DFT results

A Si atom (in SiH3; bonded to 3 H, and to 3 Ti of the surface) of the adsorbed product of the step SiH4 → SiH3* + H* on clean (0001) surface of titanium (0.84 nm⁻² coverage) was studied in r²SCAN ΔSCF on r²SCAN+rVV10 geometries (remark: not checked against measurements; the product may have lower forms), where its Si 2p3/2 BE shift from Si with 4 bonded H neighbors in SiH4 vapor (WF of the adsorbate-free surface added) equals -3.17 eV, its silicon 2p3/2 chemical shift (initial-state part, relative to silicon bonded to 4 H in SiH4 vapour, after adding the work function of the surface without adsorbates) equals 0.55 eV and its final-state (FS) term of the Si 2p3/2 CLS (ref. Si bound to 4 H in SiH4 gas, adsorbate-free surface WF added) equals -3.72 eV. A Zn atom (bonded to 5 O; 2.55 Å from the defect) at interstitial H (charge -1; as H on metal; nearest metals In at 1.9 Å, In at 2.5 Å, In at 2.5 Å, Zn at 2.5 Å and Ga at 2.7 Å) in amorphous mixed oxide of indium, gallium and zinc in the atomic proportions 2:1:3 was studied in LAK on r²SCAN geometries (remark: such values missed their lab check; a learned potential made the glass; usually not the lowest form at this charge), where its ⁶⁷Zn quadrupolar coupling constant C_Q equals -27.9 MHz.